Nb5W3 (P4/mmm) by r²SCAN (remark: metallic, and in good metals electrons carry most of the heat) => electronic thermal conductivity from the Wiedemann–Franz law at 300 K 71 W m-1 K-1, Pugh's ratio B/G 4.07, speed of sound (longitudinal) 4.86 km/s, shear wave velocity 2.09 km/s, Debye velocity 2.36 km/s, Debye temperature 273 K, theoretical minimum κ<sub>L</sub> 0.76 W m-1 K-1
orthorhombic Pd<sub>4</sub>BaB (#62) by r²SCAN (remark: metallic, and in good metals electrons carry most of the heat) => electronic thermal conductivity from the Wiedemann–Franz law at 300 K 30 W m-1 K-1, Pugh's ratio B/G 2.64, speed of sound (longitudinal) 4.16 km/s, shear wave velocity 2.09 km/s, Debye velocity 2.34 km/s, Debye temperature 269 K, theoretical minimum κ<sub>L</sub> 0.69 W m-1 K-1
orthorhombic Ga<sub>4</sub>CuRhSc<sub>2</sub> (#38) by r²SCAN (remark: metallic, and in good metals electrons carry most of the heat) => electronic thermal conductivity from the Wiedemann–Franz law at 300 K 25 W m-1 K-1, Pugh's ratio B/G 1.95, speed of sound (longitudinal) 5.38 km/s, shear wave velocity 2.97 km/s, Debye velocity 3.31 km/s, Debye temperature 389 K, theoretical minimum κ<sub>L</sub> 0.98 W m-1 K-1
La2PTe (R-3m) by r²SCAN+rVV10 (remark: metallic, and in good metals electrons carry most of the heat) => electronic part of the thermal conductivity (WF law, r2SCAN, 300 K) 23 W m-1 K-1, Pugh's ratio B/G 1.79, speed of sound (longitudinal) 4.49 km/s, shear wave velocity 2.54 km/s, Debye velocity 2.83 km/s, Debye temperature 270 K, theoretical minimum κ<sub>L</sub> 0.55 W m-1 K-1
cubic Ga<sub>2</sub>Ni<sub>6</sub>Ho<sub>3</sub> (#229) by r²SCAN (remark: metallic, and in good metals electrons carry most of the heat) => electronic thermal conductivity from the Wiedemann–Franz law at 300 K 7.2 W m-1 K-1, Pugh's ratio B/G 1.93, speed of sound (longitudinal) 4.47 km/s, shear wave velocity 2.48 km/s, Debye velocity 2.76 km/s, Debye temperature 330 K, theoretical minimum κ<sub>L</sub> 0.85 W m-1 K-1
PtCuGa4 (P4/mmm) by r²SCAN (remark: metallic, and in good metals electrons carry most of the heat) => electronic thermal conductivity from the Wiedemann–Franz law at 300 K 70 W m-1 K-1, Pugh's ratio B/G 3.42, speed of sound (longitudinal) 4.12 km/s, shear wave velocity 1.89 km/s, Debye velocity 2.13 km/s, Debye temperature 248 K, theoretical minimum κ<sub>L</sub> 0.67 W m-1 K-1
orthorhombic Zr<sub>2</sub>O (#58) by r²SCAN (remark: metallic, and in good metals electrons carry most of the heat) => electronic thermal conductivity from the Wiedemann–Franz law at 300 K 21 W m-1 K-1, Pugh's ratio B/G 1.61, speed of sound (longitudinal) 6.60 km/s, shear wave velocity 3.85 km/s, Debye velocity 4.27 km/s, Debye temperature 505 K, theoretical minimum κ<sub>L</sub> 1.3 W m-1 K-1
orthorhombic V<sub>3</sub>C (#63) by r²SCAN (remark: metallic, and in good metals electrons carry most of the heat) => electronic thermal conductivity from the Wiedemann–Franz law at 300 K 36 W m-1 K-1, Pugh's ratio B/G 1.80, speed of sound (longitudinal) 8.41 km/s, shear wave velocity 4.75 km/s, Debye velocity 5.28 km/s, Debye temperature 713 K, theoretical minimum κ<sub>L</sub> 2.0 W m-1 K-1
orthorhombic Ga<sub>4</sub>Pt<sub>2</sub>CaSr (#38) by r²SCAN (remark: metallic, and in good metals electrons carry most of the heat) => electronic thermal conductivity from the Wiedemann–Franz law at 300 K 27 W m-1 K-1, Pugh's ratio B/G 2.03, speed of sound (longitudinal) 3.62 km/s, shear wave velocity 1.97 km/s, Debye velocity 2.20 km/s, Debye temperature 239 K, theoretical minimum κ<sub>L</sub> 0.56 W m-1 K-1
monoclinic Zr<sub>7</sub>P<sub>4</sub> (#12) by r²SCAN (remark: metallic, and in good metals electrons carry most of the heat) => electronic contribution to the thermal conductivity (WF law, PBEsol, 300 K) 6.7 W m-1 K-1, Pugh's ratio B/G 2.07, speed of sound (longitudinal) 6.20 km/s, shear wave velocity 3.36 km/s, Debye velocity 3.75 km/s, Debye temperature 421 K, theoretical minimum κ<sub>L</sub> 1.0 W m-1 K-1
HoPtAl (Pnma) by r²SCAN (remark: metallic, and in good metals electrons carry most of the heat) => electronic thermal conductivity from the Wiedemann–Franz law at 300 K 23 W m-1 K-1, Pugh's ratio B/G 3.07, speed of sound (longitudinal) 4.02 km/s, shear wave velocity 1.92 km/s, Debye velocity 2.16 km/s, Debye temperature 239 K, theoretical minimum κ<sub>L</sub> 0.61 W m-1 K-1
Nb2Co5Ir (Amm2) by r²SCAN (remark: metallic, and in good metals electrons carry most of the heat) => electronic thermal conductivity from the Wiedemann–Franz law at 300 K 51 W m-1 K-1, Pugh's ratio B/G 2.03, speed of sound (longitudinal) 5.57 km/s, shear wave velocity 3.03 km/s, Debye velocity 3.38 km/s, Debye temperature 432 K, theoretical minimum κ<sub>L</sub> 1.2 W m-1 K-1